Calculated properties

Q: What does r2SCAN meta-GGA give for the (111) facet of fluorite-type neptunium dihydride (top layer H, then Np)?
A: The out-of-plane displacement of outer hydrogen atoms (positive away from the slab centre) is 0.08 Å.

Task: estimate the r2SCAN+rVV10 result for the (-111) facet of C14H20CuN4O12Zn (#2) (top layer H, then H, O, H2O2, H and C2H).
Answer: out-of-plane displacement of outer hydrogen atoms (positive away from the slab centre) -0.05 Å

Task: estimate the r2SCAN+U result for the (010) surface of VO (Pmmn) (ending in VO over VO).
Answer: out-of-plane displacement of outer oxygen atoms (positive away from the slab centre) -0.01 Å and out-of-plane displacement of outer vanadium atoms (positive away from the slab centre) -0.04 Å

Task: estimate the r2SCAN meta-GGA result for the (021) facet of Al5Co6Mn (#65) (top layer half a plane of Al, then Co, Al, Co, Al, Co and Mn).
Answer: out-of-plane displacement of outer aluminum atoms (positive away from the slab centre) -0.15 Å

Task: estimate the r2SCAN meta-GGA result for the (10-10) facet of Au5Ba (#191) (top layer half a plane of BaAu, then Au).
Answer: out-of-plane displacement of outer barium atoms (positive away from the slab centre) -0.08 Å and out-of-plane displacement of outer gold atoms (positive away from the slab centre) -0.06 Å

Q: What does r2SCAN meta-GGA give for the (010) facet of Pd2Sb (#36) (top layer Sb, then Pd and Pd)?
A: The out-of-plane displacement of outer antimony atoms (positive away from the slab centre) is -0.15 Å.

Task: estimate the r2SCAN meta-GGA result for the (101) facet of manganese distannide (MnSn2) (#140) (top layer Sn, then Mn).
Answer: out-of-plane displacement of outer tin atoms (positive away from the slab centre) -0.10 Å

Task: estimate the r2SCAN+rVV10 result for the (100) surface of In4Se5S (C2/m) (ending in InSe over Se).
Answer: out-of-plane displacement of outer selenium atoms (positive away from the slab centre) 0.06 Å and out-of-plane displacement of outer indium atoms (positive away from the slab centre) -0.25 Å

Task: estimate the r2SCAN meta-GGA result for the (111) facet of yttrium orthoscandate (YScO3) (#73) (top layer O, then 2 O).
Answer: out-of-plane displacement of outer oxygen atoms (positive away from the slab centre) -0.09 Å

Task: estimate the r2SCAN meta-GGA result for the (110) surface of HfZr4N5 (I4/m) (ending in ZrN over ZrN and HfN).
Answer: out-of-plane displacement of outer nitrogen atoms (positive away from the slab centre) -0.04 Å and out-of-plane displacement of outer zirconium atoms (positive away from the slab centre) -0.16 Å

Task: estimate the r2SCAN meta-GGA result for the (001) surface of HfCoP (Pnma) (ending in Co over P).
Answer: out-of-plane displacement of outer cobalt atoms (positive away from the slab centre) -0.29 Å

Task: estimate the r2SCAN meta-GGA result for the (112) surface of RhIr3 (I4/mmm) (ending in RhIr3 over RhIr3).
Answer: out-of-plane displacement of outer iridium atoms (positive away from the slab centre) -0.06 Å and out-of-plane displacement of outer rhodium atoms (positive away from the slab centre) -0.03 Å

Task: estimate the r2SCAN meta-GGA result for the (001) facet of Cu3AgF9 (#11) (top layer 2 F, then Ag).
Answer: out-of-plane displacement of outer fluorine atoms (positive away from the slab centre) -0.10 Å

Task: estimate the r2SCAN meta-GGA result for the (001) facet of Co2CaSi2 (#139) (top layer half a plane of Ca, then Si).
Answer: out-of-plane displacement of outer calcium atoms (positive away from the slab centre) -0.19 Å

Task: estimate the r2SCAN meta-GGA result for the (001) surface of MgSnP2 (I-42d) (ending in half a plane of P over MgSn).
Answer: out-of-plane displacement of outer phosphorus atoms (positive away from the slab centre) 0.04 Å

Task: estimate the r2SCAN meta-GGA result for the (0001) facet of CoZr5Sb3 (#193) (top layer half a plane of Zr2Co, then Zr3Sb3).
Answer: out-of-plane displacement of outer zirconium atoms (positive away from the slab centre) -0.13 Å and out-of-plane displacement of outer cobalt atoms (positive away from the slab centre) -0.38 Å